First-principles data

r²SCAN molecular dynamics gives the recoil ejection of W from the surface of W(110) covered by a half-monolayer O adlayer in threefold hollows, (2×1) periodicity (kick along the outward normal to the W atom, which has 10 W-W and 2 W-O bonds to the surface and lies 1.14 Å below the highest atom, 1.13 nm² cell at 0 K, one trajectory after a recoil of 14.23 eV) a height gained by the tungsten atom after 139.83 fs of 3.52 Å, a height gained by the tungsten atom after 184.65 fs of 4.01 Å, a height gained by the tungsten atom after 244.14 fs of 4.51 Å and a height gained by the tungsten atom after 313.14 fs of 5.01 Å.